DFT results

Crystal	Space group	System	Theory	Remark	Result
anti-NiAs-type niobium nitride	-	nitrogen-site selenium, on 1 of 18 sublattice sites	GGA-PBEsol	-	density of states within about 0.4 eV of the Fermi level 0.241 states/eV per atom
Cr2B	I4/mcm	Ga substituting for B, 1 in 8	GGA-PBEsol	-	density of states within about 0.4 eV of the Fermi level 0.875 states/eV per atom
tetragonal Sr₂PdIn₂Sn₄	#139	strontium-site barium, on 1 of 8 sublattice sites	r2SCAN meta-GGA	-	density of states within about 0.4 eV of the Fermi level 0.467 states/eV per atom
hexagonal BaPtZn	#194	zinc-site aluminum, doped with 6.25% aluminum	GGA-PBEsol	-	density of states within about 0.4 eV of the Fermi level 0.431 states/eV per atom
orthorhombic Fe₅Ga₃	#65	-	r2SCAN meta-GGA	doubtful: it relaxed to a cell whose proportions differ from the given one's by over 8%	density of states within about 0.4 eV of the Fermi level 0.462 states/eV per atom; spin polarisation near the Fermi level -32.57 %; largest spin moment on one atom 2.774 μB
D03 trimanganese silicide	-	manganese-site lutetium (next to 8 Mn), on 1 of 24 sublattice sites	GGA-PBEsol	doubtful	density of states within about 0.4 eV of the Fermi level 0.943 states/eV per atom; spin polarisation near the Fermi level 69.14 %; net spin moment of the cell 4.238 μB; largest spin moment on one atom 2.416 μB
LiYbW2O8	P2/c	Br substituting for O (site 1 of 4), 1 in 32	r2SCAN meta-GGA	-	density of states within about 0.4 eV of the Fermi level 0.335 states/eV per atom
tetragonal Ba₂SrAu	#123	barium-site lanthanum, on 1 of 16 sublattice sites	r²SCAN+D4	-	density of states within about 0.4 eV of the Fermi level 0.985 states/eV per atom
monoclinic Hf₃Ta₄C₇	#8	-	HSE06 hybrid DFT	-	density of states within about 0.4 eV of the Fermi level 0.209 states/eV per atom
hexagonal SrCu₃Si₂	#194	silicon-site aluminum, on 1 of 12 sublattice sites	r²SCAN+rVV10	-	density of states within about 0.4 eV of the Fermi level 0.348 states/eV per atom
monoclinic ordered Ge₀.₅Si₅.₅C	#8	carbon-site nitrogen (site 1 of 2), on 1 of 6 sublattice sites	r2SCAN meta-GGA	-	density of states within about 0.4 eV of the Fermi level 0.069 states/eV per atom
trigonal Mg₃Y₃IrCuZn	#143	neutral magnesium-on-yttrium antisite, cell size N_atoms = 27	HSE06 hybrid DFT	-	density of states within about 0.4 eV of the Fermi level 0.608 states/eV per atom
V3MnGa2C2	P3m1	Ni substituting for Mn, 1 in 4	GGA-PBEsol	-	density of states within about 0.4 eV of the Fermi level 0.641 states/eV per atom; spin polarisation near the Fermi level 4.45 %; net spin moment of the cell 3.553 μB; largest spin moment on one atom 1.054 μB
orthorhombic LiCaSi₂	#62	-	DFT-LDA	-	density of states within about 0.4 eV of the Fermi level 0.297 states/eV per atom
tetragonal NbPt₃	#139	-	DFT-LDA	-	density of states within about 0.4 eV of the Fermi level 0.569 states/eV per atom
orthorhombic Ti₃Ta₂NbRu₆	#42	titanium-site hafnium (site 3 of 3), on 1 of 6 sublattice sites	GGA-PBEsol	-	density of states within about 0.4 eV of the Fermi level 1.063 states/eV per atom
A15 Cr₃Ge	-	germanium-site cobalt, on 1 of 8 sublattice sites	DFT-LDA	-	density of states within about 0.4 eV of the Fermi level 0.824 states/eV per atom
rhombohedral Co₃Ni₂Cu₂	#160	-	r2SCAN meta-GGA	-	density of states within about 0.4 eV of the Fermi level 0.801 states/eV per atom; spin polarisation near the Fermi level -66.00 %; largest spin moment on one atom 1.948 μB
monoclinic Mn₄OsSi	#10	-	r²SCAN+rVV10	-	density of states within about 0.4 eV of the Fermi level 0.730 states/eV per atom; spin polarisation near the Fermi level -2.23 %; largest spin moment on one atom 3.311 μB
monoclinic Ta₆CoC₃S₆	#12	-	HSE06 hybrid DFT	-	density of states within about 0.4 eV of the Fermi level 0.200 states/eV per atom; spin polarisation near the Fermi level -0.83 %; largest spin moment on one atom 1.865 μB
tetragonal Hf₃Te₂	#139	-	MS0	-	density of states within about 0.4 eV of the Fermi level 0.590 states/eV per atom
Chevrel-phase EuMo₆Se₈	-	-	GGA-PBEsol	-	density of states within about 0.4 eV of the Fermi level 0.787 states/eV per atom; spin polarisation near the Fermi level 48.80 %; largest spin moment on one atom 6.678 μB
monoclinic RhCu₂Zn₅	#12	neutral zinc vacancy (next to 4 Rh and 8 Zn), cell size N_atoms = 32	r²SCAN+D3(BJ)+SOC	-	density of states within about 0.4 eV of the Fermi level 0.273 states/eV per atom
tetragonal SrZn₃Ga	#107	-	vdW-DF2	-	density of states within about 0.4 eV of the Fermi level 0.442 states/eV per atom